cubic Sc2O3, Ag_i defect
functional: DFT-r2SCAN
Bader charge on Ag for defect charge state q = +3: 1.00 e
Bader charge on Ag for defect charge state q = +2: 0.82 e
Bader charge on Ag for defect charge state q = +1: 0.57 e

anosovite-type Ta3N5, Ag_i defect
functional: DFT-r2SCAN
Bader charge on Ag for defect charge state q = +3: 0.73 e
Bader charge on Ag for defect charge state q = +1: 0.52 e

monoclinic ordered Sc0.125Al0.875N (Cm, #8), Ag_i defect, alloy with an ordered atomic arrangement
functional: DFT-r2SCAN
Bader charge on Ag for defect charge state q = +3: 0.62 e
Bader charge on Ag for defect charge state q = +2: 0.45 e
Bader charge on Ag for defect charge state q = +1: 0.14 e
Bader charge on Ag for defect charge state q = -1: -0.88 e